Compound	Space group	Functional	Bulk modulus B_0 [GPa]
MnP-type palladium monosilicide	-	DFT (PBEsol)	171
Cu2ZnPbS4	P-42m	PET-OMAD-S (machine-learned potential)	69
Ba₂UMgS₆	Fm3̄m, no. 225	DFT (PBEsol)	61
Ru4CuGa5	P4/mmm	PET-MAD-S 1.6 (machine-learned potential)	167